Calculated properties

- Sr2HfSnO6 (I4/m), -2% [110] uniaxial strain: r2SCAN (remark: doubtful) hole effective mass (harmonic mean over directions) 1.980 m₀
- NaLaTi2O6 (sodium lanthanum titanate) (P4/mmm): PBEsol (remark: doubtful) hole effective mass (harmonic mean over directions) 1.395 m₀
- CdZn4S4Se (R3m), +4.5% shear, axes [1-100] and [0001]: PBE hole effective mass (harmonic mean over directions) 0.414 m₀, E_strain 3.076 meV/atom, τ_shear 1.000 GPa
- Ba2OTe (R-3m): PBE hole effective mass (harmonic mean over directions) 0.487 m₀, elastic stiffness constant C11 47.48 GPa, elastic stiffness constant C12 45.08 GPa, elastic stiffness constant C13 26.76 GPa, elastic stiffness constant C33 71.83 GPa
- MgZnAl4O8 (Cm): PBE hole effective mass (harmonic mean over directions) 3.973 m₀
- WMoSe3Te (P3m1), -1.5% uniaxial strain along [11-20]: rev-vdW-DF2 hole effective mass (harmonic mean over directions) 1.254 m₀, E_strain 2.684 meV/atom, uniaxial stress σ (positive in tension) -2.597 GPa
- CdZnIn4O8 (F-43m): PBE (remark: doubtful) hole effective mass (harmonic mean over directions) 3.810 m₀
- ZrSi5N8 (Pm): PBEsol hole effective mass (harmonic mean over directions) 1.209 m₀
- Al4HfTiO10 (Amm2), (001)-plane biaxial strain: +2.4%, cell clamped out of plane: PBEsol hole effective mass (harmonic mean over directions) 1.077 m₀, E_strain 15.33 meV/atom, average in-plane stress (tensile positive) 9.569 GPa
- CsLi3S2 (P-3m1), under biaxial strain of +1% in the (0001) plane: r2SCAN+SOC hole effective mass (harmonic mean over directions) 2.802 m₀
- WMo3Te8 (P-6m2), +1% [1-100] uniaxial strain: rVV10 hole effective mass (harmonic mean over directions) 1.529 m₀, E_strain 0.856 meV/atom, uniaxial stress σ (positive in tension) 1.024 GPa
- SnPtS4 (P-3m1), under biaxial strain of +2.25% in the (0001) plane: rVV10 (remark: doubtful: the gap is so narrow that the bands may be inverted) hole effective mass (harmonic mean over directions) 0.905 m₀
- AsNbO4 (Cmmm), constrained to the SbNbO4 lattice: PBE hole effective mass (harmonic mean over directions) 1.736 m₀
- GeBr4 (tetrabromogermane) (P21/c), pressure: 3 GPa: revTPSS (remark: doubtful) hole effective mass (harmonic mean over directions) 0.906 m₀
- InGa2AlAs4 (Pm), +2.4% [010] uniaxial strain: LDA (remark: doubtful: the gap is so narrow that the bands may be inverted) hole effective mass (harmonic mean over directions) 0.051 m₀
- Hf3N4 (I-43d): r2SCAN+rVV10 hole effective mass (harmonic mean over directions) 1.263 m₀